Calculated properties

[EAM (force field)] Ag3 Al2 Cu2 (space group R3m): lowest optical phonon at the zone centre (negative if imaginary) = 36.10 cm⁻¹
[r²SCAN] Cs2As2P (space group Fmmm): volume = 39.4 Å³ per atom
[DFT-LDA] Ge2 La3 Pd1 Sn3 (space group P31m), neutral Vac_Sn, 27-atom cell, from the pure elements (remark: doubtful: it includes the strain energy of another functional's geometry): formation energy = 1.39 eV
[GGA-PBEsol] Cu1 Ru1 Zn2, (110) slab, about 8 Å thick: density of states within about 0.2 eV of the Fermi level = 0.527 states/eV per atom
[PET-OMat-S (machine-learned potential)] Ag5 Mg4 Zr1 (space group P4/mmm): volume = 18.9 Å³ per atom
[GGA-PBEsol] Fe3Al (space group Fm-3m), Cr substituting for Al, 1 in 8 (remark: doubtful): density of states within about 0.4 eV of the Fermi level = 0.999 states/eV per atom, spin polarisation near the Fermi level = -15.57 %, net spin moment of the cell = 44.25 μB, largest spin moment on one atom = 2.450 μB
[HSE] tetragonal SrMoO4: calculated widest gap near the Fermi level = 5.414 eV, calculated gap between filled and empty levels = 5.414 eV
[TM] Bi1 O4 P1(100) surface (space group Cmcm), 7.0 Å film: ionization energy = 6.17 eV
[PBEsol+SOC] Au6In (space group R-3): volume = 17.5 Å³ per atom
[r2SCAN+SOC] Mo5 Ta3(100) surface (space group I4mm), 9.0 Å film: density of states within about 0.2 eV of the Fermi level = 0.723 states/eV per atom
[r²SCAN] CsCl-type CoAl, Sc_Al, 1 in 16: density of states within about 0.4 eV of the Fermi level = 0.441 states/eV per atom
[r²SCAN] Al3 Co2 Ir1 (space group P4/mmm): density of states within about 0.4 eV of the Fermi level = 0.283 states/eV per atom, spin polarisation near the Fermi level = 41.60 %, largest spin moment on one atom = 0.349 μB
[r²SCAN] C1 N2 Ta3 (space group P-6m2), S_N (site 1 of 2), 1 in 16: density of states within about 0.4 eV of the Fermi level = 0.326 states/eV per atom
[GGA-PBEsol] ordered Sn0.1Si0.9 (space group Cm), P_Si (site 1 of 5), 1 in 27: substitution energy = 0.23 eV
[SCAN] BaPtAl6 (space group P4/mmm), neutral H interstitial, 32-atom cell, from the pure elements (remark: doubtful: it includes the strain energy of another functional's geometry): formation energy = 0.03 eV
[r²SCAN] Ca1 N1 Rh1 (space group P42/mmc), Ga_Rh, 1 in 8: lattice constant a = 3.746 Å, lattice constant c = 6.836 Å, mean distance from the doped site to its 2 nearest neighbours = 1.844 Å, change in volume per atom = -1.225 %
[rev-vdW-DF2] Hf1 Te2 (space group P-3m1), neutral Vac_Te, under -2.4% of biaxial strain in the (0001) plane, 27-atom cell (remark: doubtful): density of states within about 0.4 eV of the Fermi level = 0.449 states/eV per atom
[PET-OMAD-S (machine-learned potential)] Al1 Ga2 N4 Y1 (space group Pmm2): volume = 12.5 Å³ per atom
[DFT-LDA] Ga(110) surface (space group Cmcm), 7.9 Å film: calculated band gap = 0.00 eV; vs lab value: bulk Ga (Cmce): band gap 0 eV (a metal, no gap)
[optB88-vdW] Ni1 Sc3 Zn2(010) surface (space group Cmmm), 20.6 Å film: surface energy = 1.66 J/m²
[HSE] Cs2 F5 O1 Sb1(100) surface (space group I4mm), 6.3 Å film: calculated smallest direct gap = 5.277 eV
[HSE] HfRuFeGa (space group F-43m): magnetic moment = 0.24 μB per atom
[HSE] Mo3Al8 (space group C2/m), Mn substituting for Mo (12-fold site), 1 in 9: density of states within about 0.4 eV of the Fermi level = 0.137 states/eV per atom, spin polarisation near the Fermi level = -20.68 %, net spin moment of the cell = 2.884 μB, largest spin moment on one atom = 3.431 μB
[DFT-LDA] SnGe4Si9 (space group R3m), neutral Ge vacancy (next to 1 Ge and 3 Si), 42-atom cell, from the pure elements (remark: doubtful: it includes the strain energy of another functional's geometry): formation energy = 2.85 eV
[r2SCAN+SOC] BaCaZn (space group P4/mmm), (110) surface, 10.9 Å film: work function = 2.59 eV
[PET-OMAD-S (machine-learned potential)] LaYPt2 (space group Amm2), (010) surface, 5.7 Å film: surface energy = 1.30 J/m²
[rVV10] Ga1 In3 S2 Se2 (space group P3m1), Zn_In (site 4 of 6), 1 in 18: substitution energy = 0.44 eV
[MACE-MPA-0 (machine-learned potential)] ScRh3C (space group Pm-3m), neutral O interstitial, 35-atom cell, from the pure elements: formation energy = -0.69 eV
[GGA-PBEsol] Al1 Cu1 I4 (space group I-4), Si_Al, 1 in 5: substitution energy = 2.41 eV
[PET-OMAD-S (machine-learned potential)] MgRh3B (space group C2), Cu substituting for Mg, 1 in 6: substitution energy = 1.33 eV
[r²SCAN] Cu2 Hg1 S2 Se2 Si1(110) surface (space group Fmm2), 11.1 Å film: surface energy = 0.54 J/m²
[r²SCAN] corundum-type In2O3, Be_In, 1 in 12: lattice constant a = 5.433 Å, lattice constant c = 14.79 Å, mean distance from the doped site to its 6 nearest neighbours = 2.326 Å, change in volume per atom = -1.728 %